Simulation summary

Task: estimate the DFT (r2SCAN) result for ScNiGa (space group #189).
Answer: formation energy -0.7 eV atom⁻¹

Task: estimate the DFT (PBEsol) result for BaPa2O6 (space group #123).
Answer: formation energy -3.5 eV atom⁻¹

Task: estimate the DFT (PBE) result for RbTaN2 (space group R-3m).
Answer: formation energy -0.7 eV atom⁻¹

Q: What does r2SCAN+rVV10 give for CsAuTe (space group #167)?
A: The formation energy is -0.8 eV atom⁻¹.

Q: What does r2SCAN+rVV10 give for Cs5Lu3Cr2S10 (space group R-3m)?
A: The formation energy is -1.7 eV atom⁻¹.

Task: estimate the DFT (r2SCAN) result for CeMg8C (space group #129).
Answer: formation energy 0.0 eV atom⁻¹

Task: estimate the DFT (r2SCAN) result for Mn2Co3As (space group #164).
Answer: formation energy -0.2 eV atom⁻¹

Q: What does DFT (r2SCAN) give for SrFe2OSe2 (space group #59)?
A: The formation energy is -1.4 eV atom⁻¹.

Q: What does DFT (r2SCAN) give for KNi4Be2As2 (space group #123)?
A: The formation energy is -0.4 eV atom⁻¹.

Q: What does DFT (PBE) give for ThGeTe (space group #139)?
A: The formation energy is -1.0 eV atom⁻¹.

Q: What does hybrid DFT (HSE06) give for KEuMn2O6 (space group #123)?
A: The formation energy is -2.0 eV atom⁻¹.

Task: estimate the r2SCAN+rVV10 result for LiAuS (space group #63).
Answer: formation energy -0.7 eV atom⁻¹

Q: What does DFT (PBE) give for La2O2Te (space group #139)?
A: The formation energy is -3.0 eV atom⁻¹.

Q: What does DFT (r2SCAN) give for Pb(BF4)F (space group #113)?
A: The formation energy is -2.8 eV atom⁻¹.

Q: What does r2SCAN+rVV10 give for LiPN2 (space group I-42d)?
A: The formation energy is -1.0 eV atom⁻¹.

Task: estimate the DFT (PBE) result for LaCdAsO (space group #129).
Answer: formation energy -1.8 eV atom⁻¹

Q: What does DFT (r2SCAN) give for Cu2IO6 (space group #12)?
A: The formation energy is -0.4 eV atom⁻¹.

Task: estimate the DFT (PBE) result for La2TlGe2 (space group #127).
Answer: formation energy -0.7 eV atom⁻¹

Task: estimate the r2SCAN+rVV10 result for Li2AuBi (space group #216).
Answer: formation energy -0.5 eV atom⁻¹

Task: estimate the rev-vdW-DF2 result for LiAsSe2 (space group #9).
Answer: formation energy -0.6 eV atom⁻¹

Task: estimate the DFT (PBE) result for HfReOs (space group #63).
Answer: formation energy -0.4 eV atom⁻¹

As measured, K2WO4 (C2/m) has a formation enthalpy of -1581 kJ/mol, or -2.341 eV/atom.
Task: estimate the DFT (r2SCAN) result for K2WO4 (space group #227).
Answer: formation energy -2.3 eV atom⁻¹

Q: What does DFT (PBE) give for orthorhombic SrSnO3 (space group #62)?
A: The formation energy is -2.2 eV atom⁻¹.

Task: estimate the DFT (r2SCAN) result for NaCrH4 (space group P21/c).
Answer: formation energy -0.1 eV atom⁻¹